First-principles data

Calculations on the protonolysis reaction In(CH3O)2F(g) + CH3OH(g) → In(CH3O)3(g) + HF(g) with PBE0-D3(BJ)//ωB97X-D3(BJ) yield a ΔH_rxn at 298 K of 36.1 kJ/mol.